Calculations on a Ti atom (bonded to 4 F, and to 3 O of the surface) of intact adsorbed TiF4 on amorphous Al2O3 with 7.2 OH groups/nm² (0.90 nm⁻² coverage) with r2SCAN+rVV10 (remark: one small patch, and a learned potential made the glass; the surface is metastable, as it has a lower form; partly dissociated, with a bond stretched by over 18%; a bond of the surface opens) yield a smallest bonded Ti–F distance of 1.79 Å, a Ti-F bond length (max) of 2.09 Å, a length of the shortest bond from titanium to surface oxygen of 2.22 Å, a largest Ti(adsorbate)–O(surface) bond distance of 2.34 Å and a vertical offset Δz from the highest non-H atom of the pre-adsorption surface of 0.2 Å.